Calculated properties

1. hexagonal CsAc₂Ag₅Au (P6̄m2, #187), (0001) surface plane, same orientation, cut at a different position: DFT-r2SCAN surface energy 0.37 J/m²
2. orthorhombic Pt₂Si (Pnma, #62), (112) surface plane: DFT-r2SCAN surface energy 1.43 J/m²